| compound | system | theory | lowest Wiberg bond order from Ti to the ligand's phosphoryl O | highest Wiberg bond order from Ti to the ligand's phosphoryl O | Wiberg bond order from Ti to hydroxide | lowest Wiberg bond order from Ti to water | highest Wiberg bond order from Ti to water |
|---|---|---|---|---|---|---|---|
| aqueous [Ti(C2H7O7P2)(OH)(H2O)3]²⁺ | octahedral, singlet, ligand bound by 2 phosphoryl O, protonated at alcohol O and phosphoryl O ×3; ligand, in any protonation state: 1-hydroxyethane-1,1-diphosphonate | ωB97M-V/SMD//B3LYP-D4 with no outer waters | 0.42 | 0.78 | 1.32 | 0.40 | 0.44 |